{"compound": "gas-phase dissociative electron attachment e⁻ + MeN=CH2 → CH3NCH⁻ + H", "system": "parent molecule: N-methylmethanimine", "method": "B2GP-PLYP-D3(BJ)//ωB97X-D3(BJ)", "remark": "not checked against measurements", "thermodynamic threshold (T = 0 K) [eV]": 3.57}
{"compound": "amorphous 2:1:3 indium-gallium-zinc oxide", "system": "O atom (bonded to 2 In, 1 Ga and 1 Zn at 1.89 to 2.36 Å), pristine, quenched model 2", "method": "LAK on r2SCAN geometries", "remark": "such values missed their lab check; a learned potential made the glass", "NQCC C_Q for ¹⁷O [MHz]": 2.60}
{"compound": "intermetallic Pd2Al3", "space_group": "P-3m1", "system": "ideal stoichiometry", "method": "r2SCAN + transition-state theory with r2SCAN vibrations", "remark": "this method missed its lab check on diffusion in compounds; a lower path may exist", "Arrhenius activation energy of the basal-plane mass-transport diffusion coefficient of Pd (not the tracer coefficient) at 300 °C [eV]": 2.81, "common logarithm of the basal-plane net-transport diffusivity (not the tracer value) of palladium in cm²/s at 100 °C": -37.5, "common logarithm of the basal-plane net-transport diffusivity (not the tracer value) of palladium in cm²/s at 300 °C": -24.3, "common logarithm of the basal-plane net-transport diffusivity (not the tracer value) of palladium in cm²/s at 400 °C": -20.6, "D0,⟂c(Pd), net-transport diffusion coefficient, not tracer [cm²/s]": 2, "Va of basal-plane D_Pd (net-transport diffusivity, not tracer) [atomic volumes]": -0.18}
{"compound": "bare (0001) face of ruthenium", "system": "inhibitor layer of 1,2-ethanedithiol (bound by ethanedithiol → C2H5S2* + ½ H2), 1.57 nm² supercell", "method": "r2SCAN+rVV10", "remark": "this method missed its lab check on layers' densities and losses", "reaction energy per molecule for raising the grafting density from 0 to 0.6 nm⁻² [eV]": -3.82, "reaction energy per molecule for raising the grafting density from 0.6 to 1.3 nm⁻² [eV]": -3.57, "reaction energy per molecule for raising the grafting density from 1.3 to 1.9 nm⁻² [eV]": -3.41, "reaction energy per molecule for raising the grafting density from 1.9 to 2.5 nm⁻² [eV]": -3.33, "reaction energy per molecule for raising the grafting density from 2.5 to 3.2 nm⁻² [eV]": -3.10, "reaction energy per molecule for raising the grafting density from 3.2 to 3.8 nm⁻² [eV]": -1.69}
{"compound": "HCl adsorbate on a clean RuAl(110) substrate", "system": "coverage 1.00 × 10¹⁴ cm⁻², molecular state", "method": "rev-vdW-DF2", "remark": "at best metastable, as a reacted form is lower in r2SCAN+rVV10", "closest bonding distance of adsorbate Cl to surface Ru [angstrom]": 2.57}
{"compound": "gaseous GeMe3(OH)", "system": "name: hydroxytrimethylgermane", "method": "binary-encounter-Bethe (BEB) theory on Hartree-Fock orbitals with an ωB97M-V threshold", "remark": "not checked against measurements", "Maxwell-averaged electron ionisation rate coefficient ⟨σv⟩ at Te = 2 eV [m³/s]": 2.2e-16, "Maxwell-averaged electron ionisation rate coefficient ⟨σv⟩ at Te = 3 eV [m³/s]": 2.1e-15, "Maxwell-averaged electron ionisation rate coefficient ⟨σv⟩ at Te = 5 eV [m³/s]": 1.5e-14, "Maxwell-averaged electron ionisation rate coefficient ⟨σv⟩ at Te = 10 eV [m³/s]": 8.7e-14}
{"compound": "rutile TiO2 with 2 Nd_Ti and 1 V_O per 12-f.u. cell", "system": "stress-free P1 phase, most stable arrangement tested, ideal rutile frame with a ≤ b, single-domain state at fixed strain and 0 K", "method": "LDA", "remark": "the same calculation in r2SCAN+rVV10 missed its lab check; the rutile cell is partly reconstructed; the rutile cell can't hold a distortion that may lower it; the cell is polar, so this may be a frozen ferroelectric's response; undoped rutile TiO2 comes out much too soft", "lowest principal static dielectric constant": 32.2, "second-largest eigenvalue of the total (electronic + ionic) dielectric tensor": 49.0, "largest principal static dielectric constant": 56.0}
{"compound": "a-Si3N4 with 4.3 NH2/nm² and 4.3 NH/nm²", "system": "reaction Ru(chd)(CO)3 → RuC9H8O3(NH2)* (in which the surface's Si-N bond parts, with what it took from the surface in brackets; Ru(chd)(CO)3 = tricarbonyl(1,3-cyclohexadiene)ruthenium) at a full inhibitor layer of butanal (bound by butanal → C4H8O*; 0.9 per nm²), 1.16 nm² slab cell, gas phase at 10 Pa", "method": "transition-state theory on r2SCAN+rVV10", "remark": "not checked against measurements; its edge-sharing tetrahedra may be unusually reactive; one patch of a glass that a learned potential made; the product can fall back, so it assumes a further step that takes 1 s; the slab has a lower form; with estimated vibrations", "log10 of the net turnover frequency in s⁻¹ at 150 °C, neglecting competing reactions": -17.3, "log10 of the net turnover frequency in s⁻¹ at 250 °C, neglecting competing reactions": -17.1, "log10 of the net turnover frequency in s⁻¹ at 350 °C, neglecting competing reactions": -16.9}
{"compound": "aqueous conversion of [Y(OH)3(H2O)4] (capped octahedral, singlet) to [Y(OH)3(H2O)2] (trigonal bipyramidal, singlet)", "system": "liquid water as the balancing species", "method": "LC-ωPBE-D3(BJ)/SMD//B3LYP-D4 with no outer waters", "remark": "not checked against measurements", "standard Gibbs free energy change at 25 °C [kJ mol⁻¹]": -13.1}
{"compound": "Ag", "space_group": "Fm-3m", "system": "Cr substituting for Ag at the (111) coherent twin boundary", "method": "RPBE on r2SCAN geometries", "remark": "not checked against measurements", "ΔE_seg (site adjacent to the fault plane, nearest position, negative = segregation favored) [eV]": 0.004, "ΔE_seg (most favorable site near the fault, negative = segregation favored) [eV]": 0.002}
{"compound": "monoclinic P21/c phase of Hf0.5Zr0.5O2 with 1.56% uncompensated vacancies on the O sublattice", "system": "fully relaxed, single Hf16Zr16O63 SQS", "method": "r2SCAN+rVV10", "effective coordination number of hafnium": 6.7, "mean bond length at Hf sites [angstrom]": 2.129, "effective coordination number of zirconium": 6.5, "mean bond length at Zr sites [angstrom]": 2.137, "effective coordination number of oxygen": 3.4, "mean bond length at O sites [angstrom]": 2.133}
{"compound": "TiN(100) (clean surface)", "system": "WCl5 adsorbed, 1.16 nm² supercell", "method": "optB88-vdW//r2SCAN+rVV10", "remark": "not checked against measurements", "ΔE_ads for the molecularly adsorbed state (negative = stable) [eV]": -5.33}
{"compound": "Si(111), with one H on each top Si atom", "system": "etch step (*Si)3Si(OH) + H2O(g) → (*Si)2Si(OH)2 + *SiH (H2O breaking the Si-Si back bond), 1.15 nm² cell", "method": "HSE06-D3(BJ)//r2SCAN+rVV10", "remark": "r2SCAN+rVV10 missed its lab check on barriers", "activation energy from the adsorbed state [eV]": 2.07, "ETS (relative to separated reactants) [eV]": 1.62, "Ea,rev [eV]": 1.65}
{"compound": "wurtzite Al0.67Sc0.33N with In on 8.33% of the cation sites", "system": "stress-free, one quasi-random Al28Sc16In4N48 cell, single domain", "method": "LDA", "remark": "the same calculation in r2SCAN+rVV10 missed its lab check", "d33 [pm/V]": 27.7, "d31 [pm/V]": -10.2, "d15 [pm/V]": -3.2, "d33,f (clamped film, along c) [pm/V]": 13.37}
{"compound": "InP", "space_group": "F-43m", "system": "in compression along [100], other stresses relaxed", "method": "r2SCAN", "strain perpendicular to both the compression axis and [010] at 24% axial shortening [%]": 9.9, "strain perpendicular to both the compression axis and [010] at 26% axial shortening [%]": 10.8, "strain perpendicular to both the compression axis and [010] at 28% axial shortening [%]": 11.7, "strain perpendicular to both the compression axis and [010] at 30% axial shortening [%]": 12.6}
{"compound": "(101)-oriented α-cristobalite SiO2 with a single-silanol surface concentration of 4.9 × 10¹⁴ cm⁻²", "system": "Al atom (in AlCl2; bonded to 2 Cl, and to 2 O of the surface) of the adsorbed product of the step O-H* + AlCl3 → O-AlCl2* + HCl, surface concentration Γ = 0.61 nm⁻²", "method": "PBEsol ΔSCF on r2SCAN+rVV10 geometries", "remark": "its lab check passed, but had no case like this; its calibration, in a metal, may not carry over; the product may have lower forms", "aluminum 2p3/2 ionisation energy referred to the adsorbate-free surface's vacuum level after calibration against a single measured line [eV]": 80.77}
{"compound": "intermetallic YNi2", "space_group": "Fd-3m", "system": "relaxed using the r2SCAN functional", "method": "HSE06", "ρ₀λ product (constant mean free path approximation) [×10⁻¹⁶ Ω m²]": 19.0}
{"compound": "the gas-phase dissociative ionization e⁻ + BF2(NH2) → BF(NH2) + F⁺ + 2 e⁻", "method": "CCSD(T)//ωB97X-D3(BJ)", "remark": "not checked against measurements", "thermodynamic threshold (T = 0 K) [eV]": 24.64}
{"compound": "lone Ta ad-atom on Cu(110)", "method": "r2SCAN+rVV10", "remark": "this method missed its lab check on metal adatoms; one such structure, met by chance", "adsorption energy vs. the gas-phase atom in the incorporated or restructured geometry [eV]": -6.153}
{"compound": "gas-phase ion-pair formation e⁻ + MoO2(NMe2)2 → MoO2(NMe2)⁻ + NMe2⁺ + e⁻", "method": "PBE0-D3(BJ)//ωB97X-D3(BJ)", "remark": "not checked against measurements; a ground state's spin is unsure; the ion is taken intact, though it has a lower isomer", "thermodynamic threshold (T = 0 K) [eV]": 10.57}
{"compound": "the gas-phase dissociative ionization e⁻ + HfCl(OH) → HfCl + OH⁺ + 2 e⁻", "method": "B2GP-PLYP-D3(BJ)//ωB97X-D3(BJ)", "remark": "not checked against measurements; the spin-orbit correction may lower a closed shell slightly too much; spin-contaminated", "thermodynamic threshold (T = 0 K) [eV]": 18.77}
{"compound": "the intrinsic stacking fault on (111) in a random fcc Ag0.833Al0.167 alloy", "system": "without segregation", "method": "r2SCAN", "remark": "rough", "expansion normal to the fault plane [angstrom]": 0.00}
{"compound": "electron-impact dissociative attachment of LuOCl gas forming LuO and Cl⁻", "method": "PBE0-D3(BJ)//ωB97X-D3(BJ)", "remark": "not checked against measurements", "thermodynamic threshold (T = 0 K) [eV]": 0.84}
{"compound": "adlayer of NH2 on the Si-terminated (111) surface of C54 TiSi2", "system": "surface cell area 1.36 nm²", "method": "optB88-vdW//rev-vdW-DF2", "remark": "not checked against measurements; the surface itself rearranges", "ΔEf per adsorbate at 2.9 nm^-2 vs. NH3(g) and H2(g), mean [eV]": -0.79, "ΔEf per adsorbate at 5.9 nm^-2 vs. NH3(g) and H2(g), mean [eV]": -0.77, "ΔEf per adsorbate at 10.3 nm^-2 vs. NH3(g) and H2(g), mean [eV]": -0.58}
{"compound": "low-density amorphous InGaZnO4 (4.75 g/cm³)", "system": "In atom (bonded to 5 O; 3.47 Å from the defect) at an O vacancy holding one H (charge -1; as H on metal; the missing O was bonded to 3 In; nearest metals In at 2.0 Å, In at 2.6 Å, In at 2.9 Å, Zn at 3.1 Å and In at 3.6 Å)", "method": "LAK on r2SCAN geometries", "remark": "such values missed their lab check, which had only other elements; a learned potential made the glass; metals trap two of the electrons, and in HSE06 such forms are almost never as stable as charge +1", "¹¹⁵In quadrupolar coupling constant C_Q [MHz]": 241}
{"compound": "beta-Ga2O3", "space_group": "C2/m, No. 12", "system": "substitutional Tc impurity at the Ga site, Ga sublattice position coordinated by 6 O atoms, mean separation 2.00 Å, total spin magnetization 3 μB (charge state +1), 2 μB (charge state 0)", "method": "HISS", "remark": "such barriers missed their lab check, and real ones can be far lower", "classical thermal barrier for electron capture from the 1D configuration-coordinate model, starting charge state +1 [eV]": 0.05, "Marcus electron-capture barrier, q = +1 [eV]": 0.05}
{"compound": "intralayer Si interstitial in free-standing monolayer 2H-MoTe2", "method": "HSE06", "remark": "not checked against measurements", "formation energy when neutral (from diamond-structure Si) [eV]": 0.93}
{"compound": "reaction MoHF3⁺(g) → MoF3⁺(g) + H(g)", "method": "ωB97M-V//ωB97X-D3(BJ)", "remark": "not checked against measurements", "D(0 K) [eV]": 2.41}
{"compound": "entrance-channel complex of the gas-phase MoO2Br2 + SiF(OSiH3)3 → MoO(OSi(OSiH3)3)Br2F reaction", "system": "singlet; second reactant: a molecular model of a fluoride; surface modeled: silica", "method": "ωB97M-V//ωB97X-D3(BJ)", "remark": "not checked against measurements", "H − H(separated reactants) at 298 K [kJ mol⁻¹]": -30.3}
{"compound": "gas-phase reaction BH3(NH2Me) → BH3 + MeNH2", "method": "a collision-limit estimate on r2SCAN-D4//PBE0-D3(BJ)", "remark": "not checked against measurements", "log10 of the upper limit to the high-pressure-limit rate constant (s⁻¹) at 200 °C": 1.4, "log10 of the upper limit to the high-pressure-limit rate constant (s⁻¹) at 300 °C": 4.3, "log10 of the upper limit to the high-pressure-limit rate constant (s⁻¹) at 400 °C": 6.3}
{"compound": "gaseous Rh(NO)", "system": "name: nitrosylrhodium", "method": "ωB97X-D3(BJ)", "Rh partial atomic charge (Hirshfeld) [e]": 0.15, "Hirshfeld charge on the nitrosyl ligand [e]": -0.15}
{"compound": "the aqueous reaction HBr + Ge(OH)3(OSiH3) → SiH3(OH) + GeBr(OH)3", "system": "undissociated molecules at 1 mol/L in pure water, no explicit solvent", "method": "DLPNO-CCSD(T)/CBS//B3LYP-D4 plus ωB97M-V/SMD solvation", "remark": "checked against only a few measurements", "Gibbs free energy of reaction at 25 °C [kJ mol⁻¹]": -28.2}